DFT results

At the DFT-r2SCAN level, SrRuO3 (space group Cmmm) shows a mean Bader charge on strontium atoms of 1.62 e, a mean Bader charge on ruthenium atoms of 1.76 e and a mean Bader charge on oxygen atoms of -1.13 e.
According to DFT-r2SCAN, YMg2Pt2 (space group Cmc21) has a mean Bader charge on yttrium atoms of 1.82 e, a mean Bader charge on magnesium atoms of 1.54 e and a mean Bader charge on platinum atoms of -2.44 e.
According to r2SCAN+rVV10, ordered KNaTe0.5S0.5 (space group #99) has a mean Bader charge on potassium atoms of 0.78 e, a mean Bader charge on sodium atoms of 0.81 e, a mean Bader charge on tellurium atoms of -1.57 e and a mean Bader charge on sulfur atoms of -1.62 e.
At the DFT-r2SCAN level, ScZrRuRh (space group #99) shows a mean Bader charge on scandium atoms of 1.56 e, a mean Bader charge on zirconium atoms of 1.59 e, a mean Bader charge on ruthenium atoms of -1.60 e and a mean Bader charge on rhodium atoms of -1.54 e.
At the DFT-r2SCAN level, Li7Cu6O12 (space group P-1) shows a mean Bader charge on lithium atoms of 0.90 e, a mean Bader charge on copper atoms of 1.24 e and a mean Bader charge on oxygen atoms of -1.14 e.
According to DFT-r2SCAN, Ba8Nb7O24 (space group P3m1) has a mean Bader charge on barium atoms of 1.60 e, a mean Bader charge on niobium atoms of 2.63 e and a mean Bader charge on oxygen atoms of -1.30 e.
According to DFT-r2SCAN, Ca2Ir4SnGe3 (space group P-4m2) has a mean Bader charge on calcium atoms of 1.46 e, a mean Bader charge on iridium atoms of -1.13 e, a mean Bader charge on tin atoms of 0.73 e and a mean Bader charge on germanium atoms of 0.30 e.
According to r2SCAN+rVV10, KY2I7 (space group Cmmm) has a mean Bader charge on potassium atoms of 0.91 e, a mean Bader charge on yttrium atoms of 1.97 e and a mean Bader charge on iodine atoms of -0.69 e.
At the DFT-r2SCAN level, LaRh5P2 (space group #71) shows a mean Bader charge on lanthanum atoms of 1.62 e, a mean Bader charge on rhodium atoms of -0.27 e and a mean Bader charge on phosphorus atoms of -0.14 e.
According to DFT-r2SCAN, Y2NiIn3 (space group Pmm2) has a mean Bader charge on yttrium atoms of 1.59 e, a mean Bader charge on nickel atoms of -0.91 e and a mean Bader charge on indium atoms of -0.76 e.
At the r2SCAN+U level, CuTa2O6 (space group #44) shows a mean Bader charge on copper atoms of 1.23 e, a mean Bader charge on tantalum atoms of 3.06 e and a mean Bader charge on oxygen atoms of -1.23 e.
At the r2SCAN+rVV10 level, Zn2(O2)F4 (space group #12) shows a mean Bader charge on zinc atoms of 1.51 e, a mean Bader charge on oxygen atoms of 0.00 e and a mean Bader charge on fluorine atoms of -0.75 e.